Simulation summary

When polar orthorhombic (Pca21) Hf0.5Zr0.5O2 with uncompensated vacancies on 1.56% of the O sites (stress-free, one quasi-random Hf16Zr16O63 cell, single domain, axis 1 the long one and 3 along the polarization as counted from fluorite) is calculated with HSE06 (remark: not checked against measurements), the piezoelectric tensor component d33 is -2.2 pm/V, the piezoelectric tensor component d31 is -3.5 pm/V, the piezoelectric tensor component d32 is -1.9 pm/V, the piezoelectric tensor component d15 is -3.3 pm/V, the piezoelectric tensor component d24 is 6.2 pm/V and the d33,f (clamped film, along c) is -3.80 pm/V.
We ran LDA on Gd-doped wurtzite Al0.83Sc0.17N with Gd on 2.08% of cation sites (stress-free, one quasi-random Al39Sc8GdN48 cell, single domain) (remark: the same calculation in r2SCAN+rVV10 missed its lab check) and found that its piezoelectric tensor component d33 is 13.1 pm/V, its piezoelectric tensor component d31 is -5.1 pm/V, its piezoelectric tensor component d15 is -3.5 pm/V and its d33,f (clamped film, along c) is 8.01 pm/V.
We ran r2SCAN on Hf0.5Zr0.5O2 in the polar orthorhombic Pca2_1 structure with Al replacing 6.25% and Y replacing 6.25% of the cations, charge-balanced by vacancies on 3.12% of the O sites (stress-free, one quasi-random Hf14Zr14Al2Y2O62 cell, single domain, axis 1 the long one and 3 along the polarization as counted from fluorite) (remark: not checked against measurements; uncertain, as one strain is very soft) and found that its piezoelectric tensor component d33 is -3.3 pm/V, its piezoelectric tensor component d31 is 0.2 pm/V, its piezoelectric tensor component d32 is -3.1 pm/V, its piezoelectric tensor component d15 is -4.7 pm/V and its piezoelectric tensor component d24 is 23.0 pm/V.
When Hf0.5Zr0.5O2 in the polar orthorhombic Pca2_1 structure with La replacing 6.25% and Ga replacing 6.25% of the cations, charge-balanced by vacancies on 3.12% of the O sites (stress-free, one quasi-random Hf14Zr14La2Ga2O62 cell, single domain, axis 1 the long one and 3 along the polarization as counted from fluorite) is calculated with PBEsol (remark: not checked against measurements), the piezoelectric tensor component d33 is -2.4 pm/V, the piezoelectric tensor component d31 is -1.4 pm/V, the piezoelectric tensor component d32 is -2.7 pm/V, the piezoelectric tensor component d15 is -1.8 pm/V, the piezoelectric tensor component d24 is 6.4 pm/V and the d33,f (clamped film, along c) is -3.76 pm/V.
When polar o-phase (Pca21) Hf0.75Zr0.25O2 containing uncompensated O vacancies at a site concentration of 4.69% (stress-free, one quasi-random Hf24Zr8O61 cell, single domain, axis 1 the long one and 3 along the polarization as counted from fluorite) is calculated with HSE06 (remark: not checked against measurements), the piezoelectric tensor component d33 is -2.7 pm/V, the piezoelectric tensor component d31 is -2.9 pm/V, the piezoelectric tensor component d32 is -1.6 pm/V, the piezoelectric tensor component d15 is -2.8 pm/V, the piezoelectric tensor component d24 is 5.9 pm/V and the d33,f (clamped film, along c) is -4.01 pm/V.
When wurtzite Al0.75Sc0.25N doped with O (6.25% of anion sites), charge-compensated by cation vacancies (2.08% of cation sites) (stress-free, one quasi-random Al35Sc12N45O3 cell, single domain) is calculated with r²SCAN+rVV10 (remark: this method missed its lab check), the piezoelectric tensor component d33 is 12.8 pm/V, the piezoelectric tensor component d31 is -4.8 pm/V, the piezoelectric tensor component d15 is -2.6 pm/V and the d33,f (clamped film, along c) is 8.17 pm/V.
We ran PBEsol on wurtzite-structure AlN containing 8.33 at.% lithium and 16.7 at.% hafnium relative to total cations (stress-free, one quasi-random Al36Hf8Li4N48 cell, single domain) (remark: the same calculation in r2SCAN+rVV10 missed its lab check) and found that its piezoelectric tensor component d33 is 20.0 pm/V, its piezoelectric tensor component d31 is -7.2 pm/V, its piezoelectric tensor component d15 is -4.5 pm/V and its d33,f (clamped film, along c) is 11.90 pm/V.
We ran PBEsol on wurtzite-structure GaN containing 8.33 at.% calcium and 8.33 at.% germanium relative to total cations (stress-free, one quasi-random Ga40Ca4Ge4N48 cell, single domain) (remark: the same calculation in r2SCAN+rVV10 missed its lab check) and found that its piezoelectric tensor component d33 is 3.6 pm/V, its piezoelectric tensor component d31 is -1.8 pm/V, its piezoelectric tensor component d15 is -4.2 pm/V and its d33,f (clamped film, along c) is 2.47 pm/V.
When wurtzite GaN with La on 16.7% of the cation sites (stress-free, one quasi-random Ga40La8N48 cell, single domain) is calculated with r2SCAN (remark: the same calculation in r2SCAN+rVV10 missed its lab check), the piezoelectric tensor component d33 is 4.8 pm/V, the piezoelectric tensor component d31 is -2.5 pm/V, the piezoelectric tensor component d15 is -6.5 pm/V and the d33,f (clamped film, along c) is 2.98 pm/V.
We ran HSE06 on polar orthorhombic (Pca21) ZrO2 with In on 3.12% of the cation sites and Ta on 3.12% of the cation sites (stress-free, one quasi-random Zr30InTaO64 cell, single domain, axis 1 the long one and 3 along the polarization as counted from fluorite) (remark: not checked against measurements) and found that its piezoelectric tensor component d33 is -1.7 pm/V, its piezoelectric tensor component d31 is -5.4 pm/V, its piezoelectric tensor component d32 is -2.3 pm/V, its piezoelectric tensor component d15 is -4.4 pm/V, its piezoelectric tensor component d24 is 7.1 pm/V and its d33,f (clamped film, along c) is -3.71 pm/V.
We ran PBEsol on Sc-doped wurtzite GaN with Sc on 41.7% of cation sites (stress-free, one quasi-random Ga28Sc20N48 cell, single domain) (remark: the same calculation in r2SCAN+rVV10 missed its lab check) and found that its piezoelectric tensor component d33 is 20.4 pm/V, its piezoelectric tensor component d31 is -7.7 pm/V, its piezoelectric tensor component d15 is -3.3 pm/V and its d33,f (clamped film, along c) is 10.27 pm/V.
When Pca2₁ Hf0.5Zr0.5O2 with Lu on 3.12% and Ta on 3.12% of the cation sites (stress-free, one quasi-random Hf15Zr15LuTaO64 cell, single domain, axis 1 the long one and 3 along the polarization as counted from fluorite) is calculated with PBEsol (remark: not checked against measurements), the piezoelectric tensor component d33 is -2.2 pm/V, the piezoelectric tensor component d31 is -2.8 pm/V, the piezoelectric tensor component d32 is -2.3 pm/V, the piezoelectric tensor component d15 is -2.9 pm/V, the piezoelectric tensor component d24 is 8.5 pm/V and the d33,f (clamped film, along c) is -3.86 pm/V.
We ran HSE06 on wurtzite GaN with As on 2.08% of the anion sites (stress-free, Ga48N47As cell, single domain) (remark: the same calculation in r2SCAN+rVV10 missed its lab check) and found that its piezoelectric tensor component d33 is 2.5 pm/V, its piezoelectric tensor component d31 is -1.3 pm/V, its piezoelectric tensor component d15 is -2.8 pm/V and its d33,f (clamped film, along c) is 1.87 pm/V.
When wurtzite-structure AlN containing 25 at.% magnesium and 8.33 at.% tungsten relative to total cations (stress-free, one quasi-random Al32Mg12W4N48 cell, single domain) is calculated with PBEsol (remark: the same calculation in r2SCAN+rVV10 missed its lab check; the gap is narrow, which makes responses unsure), the piezoelectric tensor component d33 is 12.9 pm/V, the piezoelectric tensor component d31 is -4.8 pm/V, the piezoelectric tensor component d15 is -3.6 pm/V and the d33,f (clamped film, along c) is 8.60 pm/V.
When polar o-phase (Pca21) Hf0.5Zr0.5O2 containing uncompensated O vacancies at a site concentration of 3.12% (stress-free, one quasi-random Hf16Zr16O62 cell, single domain, axis 1 the long one and 3 along the polarization as counted from fluorite) is calculated with PBEsol (remark: not checked against measurements), the piezoelectric tensor component d33 is -3.9 pm/V, the piezoelectric tensor component d31 is -1.5 pm/V, the piezoelectric tensor component d32 is -2.2 pm/V, the piezoelectric tensor component d15 is -2.3 pm/V, the piezoelectric tensor component d24 is 8.4 pm/V and the d33,f (clamped film, along c) is -5.17 pm/V.
When polar orthorhombic (Pca21) Hf0.5Zr0.5O2 with Sb on 12.5% of the cation sites and compensating vacancies on 3.12% of the O sites (stress-free, one quasi-random Hf14Zr14Sb4O62 cell, single domain, axis 1 the long one and 3 along the polarization as counted from fluorite) is calculated with r2SCAN (remark: not checked against measurements; uncertain, as one strain is very soft; functionals disagree widely), the piezoelectric tensor component d33 is -16.0 pm/V.